First-principles data

formula; case; method; remark; result
bare TiN(100); "reaction Mo(CO)6 → Mo(CO)5* + CO* at a full inhibitor layer of methanesulfonic acid (bound by MeSO3H → CH3SO3* + ½ H2; 5.6 per nm²), 1.78 nm² cell, gas at 10 Pa"; transition-state theory on optB88-vdW//r²SCAN+rVV10; "not checked against measurements; from a constrained structure, not a true saddle; its electronic state is in doubt; with estimated vibrations"; log10 of the surface reaction rate constant relative to the adsorbed state, k in s⁻¹, T = 250 °C -57.2
a-HfO2 (6.7 OH/nm²) after the reaction O-H* + Mo(NMe2)4 → O-Mo(NMe2)3* + HNMe2; reaction Mo(NMe2)3* + H2 → MoH(NMe2)2* + HNMe2, 1.19 nm² cell, gas at 10 Pa; transition-state theory on optB88-vdW//r²SCAN+rVV10; "not checked against measurements; one patch of a glass that a learned potential made; the precursor's own reaction is doubtful"; "base-10 logarithm of the per-site net rate in s⁻¹ at 150 °C, assuming no competing reactions -5.9; base-10 logarithm of the per-site net rate in s⁻¹ at 250 °C, assuming no competing reactions -4.3; base-10 logarithm of the per-site net rate in s⁻¹ at 350 °C, assuming no competing reactions -3.2; base-10 logarithm of the per-site net rate in s⁻¹ at 450 °C, assuming no competing reactions -2.3"
amorphous SiO2 film surface with an areal OH density of 4.1/nm²; "reaction OH* + Si(OH)(OtBu)3 → C12H27O4Si* + H2O (Si(OH)(OtBu)3 = tris(tert-butoxy)(hydroxy)silane) at a full inhibitor layer of (dimethylamino)trimethylsilane (bound by SiMe3(NMe2) + H* → SiC3H9* + C2H7N; 2.8 per nm²), 1.45 nm² cell"; HSE06-D3(BJ)//r²SCAN+rVV10; "not checked against measurements; one patch of a glass that a learned potential made; the slab has a lower form"; "apparent barrier (transition state vs. separated reactants) 2.17 eV; barrier height measured from the adsorbed state 2.97 eV; ΔE_TS, inhibited minus uninhibited surface, each at its best site 2.24 eV; reaction energy to the fully separated products, referenced to the separated reactants 1.92 eV"
bare Ru(10-10); "reaction MoO2Cl2 → MoO2Cl* + Cl* at a full inhibitor layer of aniline (bound by aniline → C6H6N* + ½ H2; 3.3 per nm²), 0.92 nm² cell, gas at 10 Pa"; transition-state theory on optB88-vdW//r²SCAN+rVV10; "not checked against measurements; an unconfirmed saddle; its electronic state is in doubt; r2SCAN+rVV10's magnetism here may be an artefact; the inhibitors move aside, over an unknown barrier; the product can fall back, so it assumes a further step that takes 1 s; with estimated vibrations"; "base-10 logarithm of the per-site net rate in s⁻¹ at 250 °C, assuming no competing reactions -9.3; base-10 logarithm of the per-site net rate in s⁻¹ at 400 °C, assuming no competing reactions -10.2; base-10 logarithm of the per-site net rate in s⁻¹ at 550 °C, assuming no competing reactions -10.8"
bare W(110); "reaction Hf(NMe2)4 → C8H23HfN4* + H* (by C-H scission; Hf(NMe2)4 = tetrakis(dimethylamido)hafnium) at a full inhibitor layer of butanethiol (bound by BuSH → C4H9S* + ½ H2; 6.1 per nm²), 1.48 nm² cell"; r²SCAN+rVV10; "not checked against measurements; from a constrained structure, not a true saddle"; "apparent barrier (transition state vs. separated reactants) 6.65 eV; barrier height measured from the adsorbed state 7.14 eV; ΔE_TS, inhibited minus uninhibited surface, each at its best site 10.27 eV"
bare copper(111); "bis(cyclopentadienyl)dimethylhafnium adsorbed on a full inhibitor layer of acetic acid (bound by AcOH → C2H3O2* + ½ H2; 6.7 per nm²), 1.48 nm² cell"; rev-vdW-DF2//r²SCAN+rVV10; not checked against measurements; molecular ΔE_ads (negative for binding) -0.38 eV